First-principles data

## RbLi2I3 (P-4m2)
r2SCAN+rVV10 results
formation energy from the elements: -1.5 eV per atom

## Ba2TiO3(TeO3) (R3)
r²SCAN results
formation energy from the elements: -2.7 eV per atom

## URuSi (Pnma)
r²SCAN results
formation energy from the elements: -0.7 eV per atom

## Ta3ReNi2Si3 (Amm2)
r²SCAN results
formation energy from the elements: -0.6 eV per atom

## La3AsO6 (P1)
r²SCAN results
formation energy from the elements: -3.1 eV per atom

## Tl7Fe2F11 (Amm2)
r2SCAN+U results
formation energy from the elements: -2.1 eV per atom

## Gd2Au3Bi3 (Imm2)
r²SCAN results
formation energy from the elements: -0.6 eV per atom

## FeCo3 (Immm)
r²SCAN results
formation energy from the elements: -0.1 eV per atom

## RbGd2CuO5 (P4/mbm)
GGA-PBE results
formation energy from the elements: -2.3 eV per atom

## Rb3Cr2H9 (R3m)
r2SCAN+rVV10 results
formation energy from the elements: -0.2 eV per atom

## RbLi3TiO4 (P-1)
r²SCAN results
formation energy from the elements: -2.5 eV per atom

## Li2FeF4 (P-1)
r²SCAN results
formation energy from the elements: -2.8 eV per atom

## Ac2NCl3 (Ibam)
r2SCAN+rVV10 results
formation energy from the elements: -2.6 eV per atom

## Ba2VMoO6 (I4/mmm)
r2SCAN+U results
formation energy from the elements: -2.8 eV per atom

## Sr3In2As4 (Pnnm)
r²SCAN results
formation energy from the elements: -1.1 eV per atom

## KCrTe2 (R-3m)
r²SCAN results
formation energy from the elements: -0.8 eV per atom

## Sr2CaAs4 (Fdd2)
r²SCAN results
formation energy from the elements: -1.1 eV per atom

## Ca3MnN3 (P63/m)
r²SCAN results
formation energy from the elements: -1.0 eV per atom

## LiZrHTeO6 (P1)
r2SCAN+rVV10 results
formation energy from the elements: -2.1 eV per atom

## CuFe2O4 (Cm)
r²SCAN results
formation energy from the elements: -1.4 eV per atom
experimental value: CuFe2O4 (phase not stated): formation enthalpy = -966.5 kJ/mol (298 K)

## Gd2MgTe4 (P-3m1)
r²SCAN results
formation energy from the elements: -1.4 eV per atom

## IrSbP (P21/c)
r2SCAN+rVV10 results
formation energy from the elements: -0.6 eV per atom

## MnZn2As2 (Pmmn)
r2SCAN+rVV10 results
formation energy from the elements: -0.3 eV per atom

## Ni2SiS4 (P4/nmm)
r2SCAN+rVV10 results
formation energy from the elements: -0.4 eV per atom